{"formula": "RbScFeN2", "sg": "P-4m2", "xc": "DFT-PBE", "remark": "not the ground state", "DOS within ~0.2 eV of EF [states/eV per atom]": 0.421, "spin polarization near EF [%]": -49.46, "maximum local spin moment [μB]": 2.153}